Computed values

compound; theory; remark; result; experimental value
PbBi2Te4 on PtSTe; HSE06 with r²SCAN's spin-orbit shift; unreliable, as it has next to no gap; theoretical energy gap of PtSTe 1.23 eV; -
GaSb (110) with a ZrSi₂ overlayer; r²SCAN; -; interfacial energy per unit area (γ_int) 0.684 J/m2; -
TaN (101̄0) (P6̄2m) with a hexagonal Ru₂B₃ (101̄1) overlayer; r²SCAN+rVV10; -; "work of separation W_sep 4.14 J/m2; smallest cross-interface atomic separation 1.44 Å"; -
cubic TbZn (110) with a cubic YZn (110) overlayer; r²SCAN+rVV10; -; "work of separation W_sep 2.56 J/m2; smallest cross-interface atomic separation 3.09 Å; ΔΦ (YZn relative to TbZn) 0.0597 eV"; -
Pm-3m ScPd3(100) on Pm-3m SrTiO3(100); r²SCAN+rVV10; -; "smallest cross-interface atomic separation 2.04 Å; interfacial dipole energy 2.82 eV"; -
Ge (111) with a Ru overlayer; r²SCAN with HSE06 band edges; -; "electron injection barrier 0.472 eV; hole injection barrier 0.180 eV"; Ru on Ge: Schottky barrier for electrons 0.38 eV (300 K, n-type)
Fm-3m Ni(110) on R-3m Pt3Te4(0001); r²SCAN+rVV10; -; "work of separation W_sep 2.27 J/m2; smallest cross-interface atomic separation 2.45 Å; ΔΦ (Ni relative to Pt₃Te₄) -0.462 eV"; -
trigonal TiS₂ (0001) with a cubic CdF₂ (111) overlayer, lattice match 2; r²SCAN+rVV10; -; "work of separation W_sep 0.322 J/m2; smallest cross-interface atomic separation 2.77 Å; interfacial dipole energy 0.182 eV"; -